GGA-PBEsol predicts that tellurium substituting for sulfur (Te_S) in Sn2Pd3S2 (I2_13) (sublattice concentration 1/8) has a substitution energy of 0.5 eV. MACE-MPA-0 (machine-learned potential) predicts that Ge substituting for O (site 3 of 4) in Bi2Al4O9 (Pbam) (1 in 18) has a substitution energy of 8.5 eV. r²SCAN gives cadmium substituting for silver (Cd_Ag) (site 13 of 17) in Cu3Ag17 (P1) (sublattice concentration 1/34) a substitution energy of -0.2 eV. GGA-PBEsol predicts that copper substituting for gold (Cu_Au) in AuFr4Br3 (Cmmm) (sublattice concentration 1/4) has a substitution energy of 1.6 eV. r²SCAN+rVV10 gives Nb substituting for Y in M'-YTaO4 (P2/c) (1 in 4) a substitution energy of 5.4 eV. HSE gives Ga substituting for Ge (3-fold site) in LaPtGe2 (P21/m) (1 in 16) (remark: doubtful: it includes the strain energy of another functional's geometry) a substitution energy of 0.1 eV. GGA-PBEsol gives copper substituting for tin (Cu_Sn) in SnAg2SiTe4 (Fmm2) (sublattice concentration 1/4) (remark: doubtful) a substitution energy of 0.5 eV. r²SCAN predicts that sodium substituting for copper (Na_Cu) in chalcopyrite copper gallium diselenide (sublattice concentration 1/8) has a substitution energy of -1.1 eV. LDA gives niobium substituting for neptunium (Nb_Np) in neptunium disilicide (C2/c) (sublattice concentration 1/8) (remark: doubtful: it includes the strain energy of another functional's geometry) a substitution energy of 0.3 eV. r²SCAN predicts that lutetium substituting for indium (Lu_In) in hexagonal GaInO3 (sublattice concentration 1/6) has a substitution energy of -4.8 eV. r²SCAN gives cadmium substituting for iron (Cd_Fe) in FeRb3O3 (C2/m) (sublattice concentration 1/4) a substitution energy of 2.3 eV. MACE-MPA-0 (machine-learned potential) gives potassium substituting for strontium (K_Sr) in ZnSrSb2 (P4/nmm) (sublattice concentration 1/8) a substitution energy of 1.2 eV. PET-MAD-S 1.6 (machine-learned potential) predicts that Sc substituting for Ta in TaPd (P4/nmm) (1 in 16) has a substitution energy of -0.4 eV. SOGGA predicts that sodium substituting for hafnium (Na_Hf) in SnZrHf (P31m) (sublattice concentration 1/9) has a substitution energy of 1.7 eV. PET-MAD-S 1.6 (machine-learned potential) predicts that Hg substituting for Al (site 5 of 5) in CoPtNi3Al5 (P4mm) (1 in 20) has a substitution energy of 2.0 eV. PET-OMat-S (machine-learned potential) gives nitrogen substituting for carbon (N_C) (site 2 of 3) in NbSi4C5 (I-4m2) (sublattice concentration 1/25) a substitution energy of -1.2 eV. optPBE-vdW gives oxygen substituting for sulfur (O_S) in HfCuNS (R-3m) (sublattice concentration 1/8) a substitution energy of -1.2 eV. r²SCAN gives cadmium substituting for aluminum (Cd_Al) (site 2 of 2) in Al3GaN4 (P-4m2) (sublattice concentration 1/24) a substitution energy of 6.2 eV. r²SCAN predicts that zirconium substituting for copper (Zr_Cu) in copper indium telluride (I-42d) (sublattice concentration 1/8) (remark: doubtful) has a substitution energy of 0.7 eV. optB88-vdW gives bismuth substituting for platinum (Bi_Pt) in In2Pt3 (P6_3/mmc) (sublattice concentration 1/24) (remark: doubtful: it includes the strain energy of another functional's geometry) a substitution energy of 2.0 eV. GGA-PBEsol gives lead substituting for indium (Pb_In) (site 3 of 5) in In12ScSr3 (P4/mmm) (sublattice concentration 1/24) a substitution energy of 0.0 eV. GGA-PBEsol gives cadmium substituting for aluminum (Cd_Al) in Al2Co3Nb (P4/mmm) (sublattice concentration 1/8) a substitution energy of 2.6 eV. PET-OMat-S (machine-learned potential) predicts that lutetium substituting for barium (Lu_Ba) (8-fold site) in In2Ba3O6 (I4/mmm) (sublattice concentration 1/9) has a substitution energy of -1.6 eV. GGA-PBEsol predicts that antimony substituting for tellurium (Sb_Te) in Hg2CdSe2Te (Cm) (sublattice concentration 1/6) (remark: doubtful: it includes the strain energy of another functional's geometry) has a substitution energy of 1.2 eV.